1. Mo impurity in a Σ7 [-111](321) symmetric tilt boundary of FCC Ir, substituting for Ir, 3.62 solute atoms per nm²: r2SCAN + Landauer transport (remark: this method missed its lab check on pure metals' clean boundaries; the solute hardly binds there; the solute's site lies off the boundary plane; may not be converged) impurity-induced excess boundary resistance (resistance × area) 0.181 fΩ m², Sharvin-corrected specific resistance 0.936 fΩ m², average electron reflection coefficient 65.2 %, Landauer conductance per unit area 0.6969 ×10¹⁵ S/m²
2. oxygen-containing Σ = 13 (510)[001] symmetrical tilt boundary in body-centred cubic W, interstitial, 3.91 solute atoms per nm²: LAK + Landauer transport (remark: the same calculation in r2SCAN missed its lab check on pure metals' clean boundaries; may not be converged) impurity-induced excess boundary resistance (resistance × area) 0.928 fΩ m², Sharvin-corrected specific resistance 1.79 fΩ m², average electron reflection coefficient 58.1 %, Landauer conductance per unit area 0.3256 ×10¹⁵ S/m²
3. Mg at the Σ = 9 (114)[1-10] symmetric tilt grain boundary in fcc Cu, substituting for Cu, 0.92 solute atoms per nm²: LAK + Landauer transport (remark: the same calculation in r2SCAN missed its lab check on pure metals' clean boundaries; a lower structure may exist; may not be converged) impurity-induced excess boundary resistance (resistance × area) 0.007 fΩ m², Sharvin-corrected specific resistance 0.129 fΩ m², average electron reflection coefficient 12.7 %, Landauer conductance per unit area 0.9865 ×10¹⁵ S/m²
4. Cl at the Σ = 9 (114)[1-10] symmetric tilt grain boundary in fcc Rh, substituting for Rh, 0.82 solute atoms per nm²: LAK + Landauer transport (remark: the same calculation in r2SCAN missed its lab check on pure metals' clean boundaries; may not be converged) impurity-induced excess boundary resistance (resistance × area) 0.058 fΩ m², Sharvin-corrected specific resistance 0.457 fΩ m², average electron reflection coefficient 52.2 %, Landauer conductance per unit area 1.142 ×10¹⁵ S/m²
5. interstitial B at the Σ5 (310)[001] symmetric tilt grain boundary in θ-CuAl2, 1.1 solute atoms per nm²: LAK + Landauer transport (remark: the same calculation in r2SCAN missed its lab check on pure metals' clean boundaries; may include another fault beside the boundary; may not be converged) impurity-induced excess boundary resistance (resistance × area) 0.117 fΩ m², Sharvin-corrected specific resistance 0.641 fΩ m², average electron reflection coefficient 36.8 %, Landauer conductance per unit area 0.5747 ×10¹⁵ S/m²